Calculated properties

Calculations on Zn on the Ga site paired with Zr on the Ga site in monoclinic Ga2O3 (energetically preferred configuration in each charge state) with r²SCAN (remark: the supercell may bias an open shell's anisotropy; not checked against measurements) yield a lowest principal value of the elastic dipole tensor for q = +1, E_F = E_VBM (positive = expansive) of 9.1 eV, a middle principal elastic dipole moment at charge +1, Fermi level at VBM (sign convention: positive expands the crystal) of 13.2 eV and a maximum principal elastic dipole, charge +1, E_F − E_VBM = 0 (positive for expansion) of 14.9 eV. With r2SCAN+rVV10, we obtain for the reaction Si-N + HCl → Si-Cl + H-N of one molecule with one Si-N bond in amorphous Si2N2O (at one 1.73 Å bond picked for a low transition state, with the attacked Si bonded to 1 O and 3 N, and the leaving N to 3 Si at angles of 93° and 156° to the bond) (remark: this method missed its lab check on reaction energies; a learned potential made the glass; the attacked bond doesn't fully break) a change in Gibbs free energy on reaction at 1 bar per gaseous species and 25 °C of 0.61 eV, a change in Gibbs free energy on reaction at 1 bar per gaseous species and 400 °C of 1.23 eV and a change in Gibbs free energy on reaction at 1 bar per gaseous species and 900 °C of 2.03 eV. With r2SCAN with semicore states, we obtain for an O atom (bonded to 1 In and 2 Ga at 1.85 to 2.30 Å) in amorphous In-Ga oxide (In:Ga = 2:1) (defect-free, quenched sample 5) (remark: such values missed their lab check; a learned potential made the glass) a ¹⁷O quadrupolar coupling constant C_Q of 5.03 MHz. With r²SCAN, we obtain for a Ga atom (bonded to 5 O; to 4 O without the defect; 2.87 Å from the defect) at interstitial H (charge -1; as a hydroxyl; nearest metals Ga at 2.5 Å, Zn at 2.5 Å, Zn at 2.6 Å, Ga at 2.7 Å and In at 2.9 Å) in amorphous indium gallium zinc oxide with an atomic ratio of In:Ga:Zn = 1:3:2 (remark: not checked against measurements; a learned potential made the glass; metals trap two of the electrons, and in HSE06 such forms are almost never as stable as charge +1; includes a lasting rearrangement of the glass; without the cell's charged background, about 0.2 eV higher per unit of positive charge; with the core hole its sign may differ) a Ga 1s binding energy shift in the initial-state approximation, relative to the Ga mean in the pristine film of -0.32 eV and an initial-state Ga 1s core-level binding energy shift relative to the same atom in the defect-free structure of -0.26 eV. With r2SCAN+rVV10, we obtain for a C atom (bonded to 3 H and C) of intact adsorbed EtSH on bare amorphous Al2O3 (coverage 0.90 per nm²) (remark: one small patch, and a learned potential made the glass; at best metastable, as a reacted form is lower) a C-H bond distance of 1.09 Å, a bond length d(C-C) of 1.51 Å and a z − z(top heavy atom of the adsorbate-free surface) of 1.6 Å. Calculations on Pd on the Al site in wurtzite AlN [P6_3mc, No. 186] (charge 0, spin 3/2, about C3v symmetry, nucleus: Al with 4 N at 1.86 to 1.90 Å, 3.14 Å from the atom with the most spin, mean of 6 alike) with PBEsol on HSE06 geometries yield a quadrupole coupling constant C_Q(²⁷Al) of -2.22 MHz and a N↑ − N↓ in the atom's Voronoi cell of 0.014 electrons. Calculations on 2H-MoSe2 (P63/mmc) with Zr on 4.17% of the Mo sites (6.7×10²⁰ cm⁻³) (bulk layered crystal, periodic array of neutral dopants, at the undoped r2SCAN+rVV10 lattice, no spin-orbit coupling) with r2SCAN on r2SCAN+rVV10 geometries (remark: the same calculation in HSE06 missed its lab check) yield a computed doping-induced band gap change between the host-like band edges of -0.068 eV. Calculations on H adatom on Ir(111) precovered with 1.9 hexafluoroacetylacetonate per nm² (1.61 nm² cell, hfac: hexafluoroacetylacetonate) with r2SCAN+rVV10//rev-vdW-DF2 (remark: the same calculation in rev-vdW-DF2 missed its lab check on clean surfaces; the clean surface's cell may differ in width) yield a ΔΔE_ads vs. clean surface (positive = weaker binding) of 0.05 eV. Calculations on Pb_Ga in free-standing monolayer GaSe with HSE06 (remark: such values missed their lab check) yield a (+1/0) defect level above the top of the valence band of 1.44 eV, a (+1/0) defect level below the bottom of the conduction band of 1.40 eV, a Fermi-level position of the +1/0 charge-state transition, with the vacuum level as zero of -4.87 eV, a (0/−1) defect level above the top of the valence band of 2.02 eV, a (0/−1) defect level below the bottom of the conduction band of 0.83 eV and a Fermi-level position of the 0/-1 charge-state transition, with the vacuum level as zero of -4.29 eV. With r2SCAN+rVV10, we obtain for a bilayer of α-In2Se3-type Al2Se3 (fourfold side up) on α-In2Se3-type Al2Se3 (fourfold side down) sliding from AbBcA BaCcB to AbBcA CbAaC stacking (sites lettered from the bottom, anions in capitals) (remark: not checked against measurements) a second-order 2D elastic constant C11 of a single sheet of 108.7 N/m and a second-order 2D elastic constant C12 of a single sheet of 34.4 N/m. With r2SCAN+rVV10, we obtain for a C dangling bond (backed by three Si) near the interface of SiO2 on the polar faces of 4H-SiC (0.8 Å into the 4H-SiC from interface 2, the C face, (000-1), of 4H-SiC against SiO2, total charge 0, reaction: C• + NH3 → C-NH2 + H) (remark: one path at one site in one model; not checked against measurements) a forward reaction barrier of 1.84 eV, an energy of the transition state relative to the final state of 0.71 eV and a reaction energy, ΔE of 1.13 eV. Calculations on SiHMe3 adsorbed on Si0.5Ge0.5(100), with OH on each dimer's Si and H on its Ge, on alternate sides of the row (coverage 0.82 per nm², reacted: split into SiC3H10O (with OH from the surface, unbound) and H (on Si), 1 Si-H bond opened) with ωB97M-V//r2SCAN+rVV10 (remark: not checked against measurements; one random arrangement of the alloy; other products may be lower) yield an energy of reactive adsorption from the gas phase, negative for exothermic adsorption of -0.90 eV. Calculations on N hopping between interstitial positions in Al1 C1 Ti2 [P6_3/mmc, No. 194] (at the energy maximum along the 3D migration pathway, N 1-fold coordinated by C, host C pushed off regular sites) with r²SCAN (remark: rough, from a coarse k-mesh) yield a defect relaxation volume of 5.4 Å^3. Calculations on a freestanding (101)-oriented tetragonal ZrO2 (P42/nmc) thin film with a thickness of 6 cation layers (indexed on a 3.6 × 3.6 × 5.2 Å cell, with 2 H2O taken up on each face, doped with 1 Sr for Zr and 1 O vacancy per 45 Å² cell, dopants in the outermost cation layer) with PBEsol on r2SCAN+rVV10 geometries (remark: not checked against measurements; sensitive to the arrangement of H) yield a dopant-induced shift in the vacuum-level step ΔE_vac (dopant side minus far side) of -1.08 eV. Calculations on an O atom (neighbours Ga at 1.84 Å (which has 4 O), Ga at 1.88 Å (4 O), Ga at 1.96 Å (5 O)) in amorphous gallium-zinc oxide (1:2 Ga:Zn) (quenched, defect-free, sample ID 5, 1 eV broadening applied, energy calibrant: measured ZnO peak) with LAK with a full core hole on r2SCAN geometries (remark: not checked against measurements; a learned potential made the glass) yield an O K-edge σ_abs at peak 1 of 2 of 1.34 Mb and an O K-edge XAS peak cross-section (peak 2 of 2) of 0.92 Mb. Calculations on the gas-phase ion-pair formation e⁻ + InMe(OSiMe3) → InMe⁺ + OSiMe3⁻ + e⁻ with CCSD(T)//ωB97X-D3(BJ) (remark: not checked against measurements) yield a reaction threshold energy from thermochemistry at 0 K of 7.11 eV. Calculations on V_P near the interface of a HfO2 layer on the In-terminated InP(001) surface (IF 1, upper cation-terminated (001) InP face against HfO2, depth 8.0 Å in InP, NN: 4 In) with HSE06 (remark: one site in one model) yield a total spin magnetization in charge state +1 of 0.00 μB and a d_min(In–In) across the vacancy, q = +1 of 3.19 Å. With r2SCAN+rVV10, we obtain for the band of the C-H stretch of CH3 bonded to In and Mo (the higher in wavenumber of 2 such; one mode per cell) at the reacting site after the step InMe3 → InMe2* + Me* on pristine Mo(110) (cell covering 1.1 square nanometres) (remark: not checked against measurements; the product may have lower forms) an IR intensity per cell with the field normal to the surface of 3.7 km/mol. With ωB97X-D3(BJ), we obtain for the gas-phase ReCl5···SiH2Cl2 adduct formed prior to ligand exchange to ReHCl4 and SiHCl3 (in the S = 1 spin state) a silicon–chlorine distance for the bond that the reaction forms of 3.46 Å and a bond order (Mayer) of the Si–Cl bond formed on going from reactants to products of 0.04. With ωB97M-V/SMD//B3LYP-D4, we obtain for the aqueous cleavage of the Si-N bond of Si(NH2)3-NH2 (a cluster model of silicon nitride) by OH⁻ (6 further explicit waters, etchant at 1 mol/L, associative path) (remark: this method missed its lab check; ωB97M-V's Si-N barriers are far below those from measured etch rates) a gas-phase electronic energy component of the Gibbs free energy of activation at 25 °C of -0.2 kJ/mol, a continuum solvation term of the activation Gibbs energy ΔG‡ at 25 °C of -7.2 kJ/mol, a ZPE contribution to ΔG‡ at 25 °C of 10.8 kJ/mol, a thermal enthalpy correction to ΔG‡ (excluding ZPE) at 25 °C of -1.1 kJ/mol and an entropic component of the activation free energy (−TΔS, 25 °C) of 52.0 kJ/mol. Calculations on a threefold-coordinated Ge atom bonded to three Si atoms near the interface of strain-relaxed Si0.75Ge0.25(001) with SiO2 (0.5 Å into the Si0.75Ge0.25 from interface 2, total charge 0, reaction: Ge• + H2O → Ge-OH + H) with HISS (remark: one path at one site in one model; the released atom ends up bonded, not free; an end point may not be fully relaxed; the path dips below its start; the reactants have a lower arrangement; not checked against measurements) yield an initial-state energy relative to the isolated neutral dangling bond and gas-phase H2O of 0.16 eV. With PBEsol ΔSCF on r2SCAN geometries, we obtain for an added O atom (bonded to 4 Ti at 1.98 to 2.27 Å; 0.3 Å into the electrode from the electrode's outer plane) at interstitial O (0.3 Å into the electrode from the electrode's outer plane) in a stack of m-HfO2(010) with TiN(001) top and bottom electrodes and 7.5 additional O atoms per nm² (remark: atoms' shifts narrowly missed their lab check; one small model of the interface; includes a wider rearrangement of the stack; atoms move off their sites) a Fermi-level-referenced O 1s binding energy (calibrated with one measured line) of 530.45 eV. With B3LYP-D4/C-PCM with no outer waters, we obtain for the [Cd(C2H4NO2)(OH)(H2O)4] species in an aqueous medium (octahedral, singlet, ligand bound by 1 amine N; ligand, in any protonation state: glycinate) a maximum harmonic frequency ω_max of 3835 cm^-1. With DD-r2SCAN, we obtain for a Fe interstitial defect in monoclinic HfO2 [P2_1/c, No. 14] (total spin moment of 3 μB in the +1 charge state and 2 μB in the 0 charge state) (remark: one vibration describes it poorly; from an extrapolated curve; such values missed their lab check) a Huang-Rhys parameter for charge state 0, from the relaxed geometry of charge state +1 of 64.